HSE gives Y6PdCu5 in #65 a DOS within ~0.4 eV of EF of 0.545 states/eV per atom.
HSE gives Ag_Pd (14-fold site) in Pd3B in #62 (with 8.33% silver) a DOS within ~0.4 eV of EF of 0.294 states/eV per atom.